Simulation summary

- rhombohedral SmSI in R-3m, #166, T = 300 K: r2SCAN+rVV10 lattice contribution to the thermal conductivity along a within one grain of size 100 nm 2.3 W/mK, intragranular κ_lat along the b axis (grain size 100 nm) 2.3 W/mK, κ_L ∥ c (within one 100 nm grain) 0.40 W/mK
- trigonal Ba6PtTi5O18 in P3m1, #156, T = 300 K: r2SCAN lattice contribution to the thermal conductivity along a within one grain of size 100 nm 2.1 W/mK, intragranular κ_lat along the b axis (grain size 100 nm) 2.1 W/mK, κ_L ∥ c (within one 100 nm grain) 1.7 W/mK
- tetragonal iron orthogermanate in I41/a, #88, T = 600 K: r2SCAN+U lattice contribution to the thermal conductivity along a within one grain of size 100 nm 5.2 W/mK, intragranular κ_lat along the b axis (grain size 100 nm) 5.2 W/mK, κ_L ∥ c (within one 100 nm grain) 4.9 W/mK
- monoclinic Sr2P2S6 in P21/c, #14, T = 300 K: r2SCAN lattice contribution to the thermal conductivity along a within one grain of size 100 nm 1.1 W/mK, intragranular κ_lat along the b axis (grain size 100 nm) 1.1 W/mK, κ_L ∥ c (within one 100 nm grain) 1.3 W/mK